First-principles data

1. cubic GaP, N_P-V_Ga associate, charge -1, spin 1, about C3v symmetry, nucleus: P with 4 Ga at 2.36 to 2.37 Å, 3.92 Å from the atom with the most spin, mean of 3 alike: DD-PBE0 on HSE06 geometries (remark: the isotropic part lacks core polarization) isotropic ³¹P hyperfine coupling constant 10.0 MHz, ³¹P anisotropic hyperfine coupling constant b (A∥ = a + 2b) 6.59 MHz